Calculated properties

I4mm Pb2ZrTiO6(100) [perovskite (110)] on F-43m BAs(110) by r2SCAN+rVV10 -> work of separation 1.68 J/m², interface dipole -2.60 eV
BCuSSe in Cc, point defect Mn_Cu, defect formation energy minimized over growth conditions by r2SCAN with HSE06 band edges -> formation energy with Fermi level at valence band top (charge +1) 0.56 eV